HSE06 (partly with r2SCAN force constants) + T-matrix and Boltzmann transport predicts that interstitial Zn in MgO in Fm-3m (neutral, 1e20 defects/cm³) (remark: the same calculation in r2SCAN missed its lab check) has a phonon thermal conductivity k<sub>ph</sub> at room temperature for a Casimir length of 20 nm of 13.2 W/mK, a phonon thermal conductivity k<sub>ph</sub> at room temperature for a Casimir length of 100 nm of 18.3 W/mK and a phonon thermal conductivity k<sub>ph</sub> at room temperature for a Casimir length of 1000 nm of 23.3 W/mK.
DD-PBE0 on HSE06 geometries gives a C–C defect pair (C<sub>B</sub>–C<sub>N</sub>) in hexagonal boron nitride (at the measured lattice, charge -1, spin 1/2, about C2v symmetry, nucleus: B with 2 N at 1.46 to 1.47 Å and 1 C at 1.48 Å, 2.51 Å from the atom with the most spin, mean of 2 alike) an a<sub>iso</sub>(¹¹B) of 5.96 MHz, a b(¹¹B) (A∥ = a + 2b) of 4.47 MHz, a ¹¹B quadrupolar coupling constant C<sub>Q</sub> of 3.46 MHz and a local spin population from Voronoi analysis of 0.071 electrons.
PBEsol ΔSCF on r2SCAN+rVV10 geometries predicts that an O atom (in C5H8O2; bonded to C, and to Si of the surface; accepting an H bond from O) of reacted acetylacetone (enol) (turned into C6H11O2 (with CH3 from the slab, on Si)) on amorphous SiO2 with 2.1 OSiMe3 and 2.1 OH per nm² (coverage 0.69 per nm²) (remark: its lab check passed, but had no case like this; one small patch, and a learned potential made the glass; the surface is metastable, as it has a lower form; other products may be lower) has an O 1s core-level binding energy (CLBE, from the surface's pre-adsorption vacuum level, aligned to one measured peak) of 536.71 eV and an O 1s binding energy shift relative to the substrate peak of -0.84 eV.
DD-PBE0 on HSE06 geometries predicts that Ag incorporated on the Si sublattice in beta-silicon nitride in P6<sub>3</sub>/m, #176 (charge -1, spin 1, about Cs symmetry, nucleus: Si with 4 N at 1.64 to 1.75 Å, 3.0 Å from the atom with the most spin, mean of 2 alike) has a local spin population from Voronoi analysis of 0.000 electrons.
LAK on r2SCAN geometries predicts that a Ga atom (neighbours O at 1.82, 1.83 and 1.94 Å; H at 1.55 Å; nearest metal Ga at 2.84 Å; 1.55 Å from the defect) at an O vacancy holding two H (charge 0; as two H on metals; the missing O was bonded to 3 Ga; nearest metals Ga at 1.7 Å, Ga at 2.1 Å, Ga at 2.9 Å, Ga at 3.2 Å and Ga at 3.5 Å) in glassy Ga<sub>2</sub>O<sub>3</sub> (remark: such values missed their lab check; a learned potential made the glass; the sign means little, as η is near 1) has a ⁷¹Ga quadrupole coupling constant (C_Q) of 24.5 MHz and a η (EFG) of 0.97.
r2SCAN+rVV10//rev-vdW-DF2 predicts that the surface reaction cyclo[C(CH<sub>2</sub>CH<sub>3</sub>)(SiI)CHCHCHCH]* -> cyclo[C(CH<sub>2</sub>CH<sub>3</sub>)(Si)CHCHCHCH]* + I* on mixed Ni–Si-terminated NiSi(010) (cell setting with b < a < c) (remark: not checked against measurements) has a reaction energy with each species adsorbed separately of -0.15 eV.
HSE06 at r2SCAN's lattice gives an Al–C defect pair (Al<sub>Si</sub>–C<sub>Si</sub>) in 3C-silicon carbide in F-43m, #216 (3C polytype, charge -1, Cs symmetry, local vibrational mode: the 3rd highest of 4, in a phonon gap) (remark: its lab check passed, but had no case like this) a ν<sub>harm</sub> of 709 cm⁻¹.
r²SCAN predicts that an O atom (bonded to 2 In and 1 Zn; to 2 In, 1 Ga and 1 Zn without the defect; 3.42 Å from the defect) at interstitial H (charge -1; as a hydroxyl; nearest metals In at 2.6 Å, In at 2.7 Å, Ga at 2.7 Å, In at 2.8 Å and In at 3.0 Å) in a-In–Ga–Zn–O with cation ratio In:Ga:Zn = 2:1:2 (remark: such values missed their lab check; a learned potential made the glass; it may ionize in a larger cell; metals trap two of the electrons, and in HSE06 such forms are almost never as stable as charge +1; includes a lasting rearrangement of the glass) has a ¹⁷O quadrupole coupling C_Q (eQV_zz/h) of 4.50 MHz and a η (EFG) of 0.66.
r²SCAN predicts that an Al–vacancy defect pair (Al<sub>Ga</sub>–V<sub>Ga</sub>) in wurtzite gallium nitride (charge -1, C1 symmetry, atom: the defect's Al, with 4 N as neighbours) has an Einstein frequency along the stiffest axis (all other atoms fixed) of 507 cm⁻¹, an Einstein wavenumber along the intermediate principal axis (all other atoms fixed) of 452 cm⁻¹ and a lowest vibrational wavenumber from the single-atom partial Hessian (all other atoms frozen) of 435 cm⁻¹.
r2SCAN with semicore states predicts that an In atom (bonded to 5 O at 2.05 to 2.37 Å) in amorphous InGaZnO4 (cooled at 3 K/ps) (defect-free, quenched sample 6) (remark: such values missed their lab check, which had only other elements; a learned potential made the glass) has a C_Q (e²qQ/h) of ¹¹⁵In of -280 MHz.
r2SCAN+rVV10 predicts that the etch step (*Ge)(*GeH)GeBr2 + HBr(g) → (*Ge)GeBr3 + *GeH2 (HBr breaking the Ge-Ge chain bond; once the site has reacted with 1 HBr) on (110) surface of germanium with every outermost atom terminated by a single hydrogen atom (lateral cell size: 1.36 nm²) (remark: other bonds change too) has an out-of-plane dipole change per cell at the transition state (relative to the surface before reaction, positive outwards) of -0.55 e Å, a charge q on the reacting Br at the TS geometry by Hirshfeld partitioning of -0.11 e and a charge q on the reacting H at the TS geometry by Hirshfeld partitioning of -0.01 e.
PBEsol predicts that platinum dialuminide in Fm-3m, #225 (fluorite structure, [111] tension superimposed on a constant hydrostatic tension of 2 GPa, other stress components relaxed, stress and strain relative to the hydrostatic state) has a true stress in tension at 15% strain of 12.5 GPa.
HSE06 predicts that Sr on Hf's site next to a vacancy of O in HfZrO4 in Pc (polar orthorhombic phase, Hf and Zr in alternate (001) planes, charge -1, spin 1/2, on the O site with 2 Hf and 1 Zr at a mean 2.11 Å, about C1 symmetry, nucleus: O with 2 Hf at 2.09 to 2.33 Å and 2 Zr at 2.16 to 2.24 Å, 2.24 Å from the atom with the most spin) has an oxygen-17 hyperfine interaction tensor eigenvalue closest to zero of -10.2 MHz, an intermediate-magnitude principal value of the ¹⁷O hyperfine tensor of -10.4 MHz, a principal component of A(¹⁷O) with the largest absolute value of -25.0 MHz and a core correction A<sub>1c</sub> to the ¹⁷O Fermi-contact hyperfine coupling of 3.06 MHz.
LAK on r2SCAN geometries predicts that an O atom (bonded to 4 In; 3.08 Å from the defect) at interstitial H (charge -1; as a hydroxyl; nearest metals Ga at 2.3 Å, Ga at 2.5 Å, In at 2.5 Å, In at 3.2 Å and In at 3.2 Å) in a-In-Ga-O (cation ratio In:Ga = 1:1) (remark: such values missed their lab check; a learned potential made the glass; metals trap two of the electrons, and in HSE06 such forms are almost never as stable as charge +1; includes a lasting rearrangement of the glass; the sign means little, as η is near 1) has a ¹⁷O quadrupole coupling C_Q (eQV_zz/h) of -2.79 MHz.
LC-ωPBE-D3(BJ)/SMD//B3LYP-D4 with no outer waters gives the aqueous conversion of [Hg(NH2OH)2(H2O)3]²⁺ (distorted square pyramidal, singlet, ligand bound by 2 amine N, protonated at O on N ×2) to [Hg(NH2OH)2(H2O)]²⁺ (T-shaped, singlet, ligand bound by 2 amine N, protonated at O on N ×2) (balanced by liquid water; ligand, in any protonation state: hydroxylamine) (remark: not checked against measurements) a ΔG⦵ at 25 °C of 9.5 kJ/mol.
HSE06 on r2SCAN geometries gives an O atom (bonded to 2 In and 1 Ga; 3.03 Å from the defect) at an O vacancy holding one H (charge +1; as H on metal; the missing O was bonded to 3 In and 1 Ga; nearest metals Ga at 1.8 Å, In at 2.2 Å, In at 2.3 Å, In at 2.8 Å and Ga at 3.4 Å) in a-In-Ga-O (cation ratio In:Ga = 3:1) (remark: such values missed their lab check; a learned potential made the glass) a ¹⁷O quadrupole coupling C_Q (eQV_zz/h) of 4.32 MHz.
transition-state theory on PBEsol gives a single Sn adatom at a close-packed step of V(110) (remark: the same calculation in r2SCAN+rVV10 missed its lab check on barriers) a jump rate per path over the step edge to the lower terrace at 25 °C of 2.5e-05 s⁻¹, a jump rate per path over the step edge to the lower terrace at 100 °C of 0.065 s⁻¹, a jump rate per path over the step edge to the lower terrace at 250 °C of 500 s⁻¹ and a jump rate per path over the step edge to the lower terrace at 400 °C of 72000 s⁻¹.
rev-vdW-DF2 on r2SCAN+rVV10 geometries gives the reaction Si-O + H2O → Si-OH + H-O of one molecule with one Si-O bond in TiSi<sub>2</sub>O<sub>6</sub> with an amorphous structure (local environment of one typical 1.61 Å bond: 4 O around the attacked Si, 1 Si and 1 Ti around the departing O, with a 139° bond angle at the latter) (remark: barely checked against measurements; a learned potential made the glass; other bonds change too; probably about 0.2 eV too low, to judge by coupled cluster on molecules; the search is unsure in glasses with a metal; the attacked bond doesn't fully break; a higher saddle may lie on the way) a barrier height from the molecule's lowest-energy configuration adjacent to the bond of 1.27 eV.
PBEsol on HSE06 geometries predicts that a Cl–Y defect pair (Cl<sub>O</sub>–Y<sub>Al</sub>) in α-alumina in R-3c, #167 (charge +2, spin 1/2, about C1 symmetry, nucleus: Al with 5 O at 1.78 to 2.02 Å, 2.37 Å from the atom with the most spin) has a ²⁷Al quadrupolar coupling constant of -7.95 MHz and a local spin population from Voronoi analysis of -0.001 electrons.
harmonic transition-state theory on optB88-vdW//rev-vdW-DF2 predicts that the reaction CpH* → (Cp)* + H* on Mo/Si-terminated tetragonal MoSi2(110) (remark: the same calculation in rev-vdW-DF2 missed its lab check on barriers; the barrier may be too low, as DFT didn't follow the whole path) has a log10 of the forward rate constant in s⁻¹ at 200 °C of 3.3, a log10 of the forward rate constant in s⁻¹ at 300 °C of 5.2, a log10 of the forward rate constant in s⁻¹ at 400 °C of 6.5, a log10 k<sub>b</sub> (s⁻¹ per site, unit coverages) at 300 °C of 7.0 and a reactive sticking coefficient at 300 °C (log10) of 0.0.
LAK on r2SCAN geometries predicts that InGaZnO4 (R3m) with S on 1.56% of the O sites (7.7×10²⁰ cm⁻³) (crystal with Ga and Zn in separate layers, periodic array of neutral dopants, site beside 1 Ga and 3 Zn, at the undoped r2SCAN lattice, site symmetry 3m, no spin-orbit coupling) (remark: not checked against measurements; another form is close in energy, and other methods may prefer it) has a calculated HOMO–LUMO gap of the doped supercell over the sampled k-points of 1.863 eV.
r2SCAN+rVV10//rev-vdW-DF2 gives the elementary step CH<sub>2</sub>NH* → CH<sub>2</sub>* + NH* on CoSi<sub>2</sub>(110) with mixed Co/Si termination (remark: the same calculation in rev-vdW-DF2 missed its lab check) an activation barrier relative to the adsorbed reactant of 0.78 eV and an E<sub>a</sub>,app (from the gas-phase reactant) of -1.38 eV.
HISS gives H_i defect in amorphous In-Sn oxide, cation ratio In:Sn = 9:1 (sample #4 (153 atoms), Fermi level at the CBM, relative to ½H<sub>2</sub>) (remark: a learned potential made the glass; the activation energy is too high, to judge by measurements on In-Ga-Zn oxides) an E<sub>form</sub>,min + E<sub>mig</sub> (long-range), charge +1 of 0.08 eV.
RPBE//r2SCAN+rVV10 predicts that the reaction NH3(g) → NH2* + H* (dissociative adsorption; NH2 goes to the Ga atom and H to the As atom) at two bonded surface atoms (bare Ga and bare As) on clean GaAs(110) (1.35 nm² cell) (remark: r2SCAN+rVV10 missed its lab check on barriers) has an activation barrier from the adsorbed state of 2.10 eV, an apparent activation energy (TS relative to the separated reactants) of 1.39 eV and a backward reaction barrier of 1.03 eV.
ωB97X-D3(BJ) predicts that the gas-phase conversion of BCl<sub>3</sub> to BBrCl<sub>2</sub> via protonolysis by HBr with release of HCl has a first reactant's reacting B–Cl bond length of 1.74 Å, a Mayer bond index for the B-Cl bond that reacts in the first reactant of 1.33, a Hirshfeld charge of B in the first reactant of 0.16 e, a length of the reacting H–Br bond in the second reactant of 1.42 Å and a H–Br Mayer bond order in the second reactant (reacting bond) of 0.99.
TASK on r2SCAN geometries gives bulk AlAs (F-43m) in which 3.12% of the aluminum sites are occupied by germanium (impurity density 6.8×10²⁰ cm⁻³) (regularly spaced neutral dopants, constrained to the pristine r2SCAN cell, no SO coupling) (remark: not checked against measurements) a calculated mean position of the majority-spin Ge s level in the band gap with respect to the valence band top of 1.99 eV, a calculated minimum energy of the majority-spin Ge s impurity band in the band gap, measured from the valence-band edge of 1.77 eV, a calculated highest energy of the majority-spin Ge s-like gap state above the top of the valence band of 2.06 eV, an occupation of the majority-spin Ge s level in the band gap of 98 % and a fraction on the germanium atom of the majority-spin Ge s level in the gap of 31 %.
r2SCAN molecular dynamics predicts that the recoil ejection of TiO from the surface of initially bare TiN(100) with 11.2 O_N substitutions per nm² (recoil of 7.328 eV along the outward normal given to the entire TiO group with the ligands it shares with neighbours, 4 Ti–O and 3 O–Ti surface bonds, Ti 0.88 Å beneath the top atom, cell area 0.71 nm², 0 K, one trajectory) has a zenith angle of the direction of travel as the ejected Ti clears the surface of 48 deg, an in-plane E<sub>k</sub> of the Ti recoil as it escapes the surface of 0.30 eV, an E<sub>k</sub>(slab) when the Ti gets clear of the surface of 1.37 eV and a largest displacement of any substrate atom when the titanium atom breaks free of the surface of 0.42 Å.
ωB97M-V/SMD//B3LYP-D4 gives Si–N bond scission by N(CH<sub>3</sub>)<sub>4</sub>⁺/OH⁻ in water for the Si(NH<sub>2</sub>)<sub>3</sub>-N(SiH<sub>3</sub>)<sub>2</sub> cluster model of silicon nitride (associative mechanism, 3 additional explicit waters, preformed etchant complex at 1 mol/L) (remark: this method missed its lab check; ωB97M-V's Si-N barriers are far below those from measured etch rates) a log10 of the reaction rate per bond in 1/s from the Eyring equation at 25 °C with the preassociated etchant complex at 1 M of 3.7.
r2SCAN+rVV10 gives polar orthorhombic ZrO<sub>2</sub> with Ce substituting for 12.5% of the cations ((111)-oriented film at +2% epitaxial strain, biaxial, one Zr<sub>28</sub>Ce<sub>4</sub>O<sub>64</sub> special quasirandom structure, uniform switching through the t-phase) (remark: not checked against measurements) an energy of the polarization-reversed state with respect to the starting state, for a fixed dopant arrangement of -2.2 meV per formula unit, a spontaneous polarisation along c, taken as half the switched charge of 41.6 μC cm⁻² and an out-of-plane P<sub>s</sub> of 23.7 μC cm⁻².
harmonic transition-state theory on optB88-vdW//rev-vdW-DF2 gives *CHOH → *CH + *OH on the Al-terminated (10-11) facet of Ni<sub>2</sub>Al<sub>3</sub> (remark: the same calculation in rev-vdW-DF2 missed its lab check on barriers) a log10 of the forward rate constant in s⁻¹ at 200 °C of 11.4, a log10 of the forward rate constant in s⁻¹ at 300 °C of 11.8, a log10 of the forward rate constant in s⁻¹ at 400 °C of 12.0 and a log10 k<sub>b</sub> (s⁻¹ per site, unit coverages) at 300 °C of -13.5.
HSE06 predicts that an O vacancy with added SH near the interface of amorphous SiO2 on amorphous InGaZnO4 (0.8 Å into the amorphous InGaZnO4 from interface 1) (remark: one site in one model; the passivant doesn't stay bonded at the defect; includes a wider rearrangement of the stack; not checked against measurements) has a binding energy (positive if bound) relative to a free SH radical, charge +1 before and after of 4.43 eV.
HSE06 gives H interstitial near the HfO<sub>2</sub>–Ge(001) interface (7.0 Å into the Ge from interface 1, the upper (001) face of Ge against HfO<sub>2</sub>, bonded to 2 Ge at charge +1, bonded to 1 Ge at charge -1) (remark: one site in one model; a metastable level; this method missed its lab check) a vertical charge transition level above the Ge VBM (charge +1 → 0) of 0.60 eV, a reorganization energy in the final charge state, q = +1 → 0 of 0.10 eV, a vertical charge transition level above the Ge VBM (charge 0 → +1) of 0.41 eV, a reorganization energy in the final charge state, q = 0 → +1 of 0.09 eV and an offset ΔQ of the potential energy minima in the configuration coordinate diagram, +1/0 of 2.1 amu^½ Å.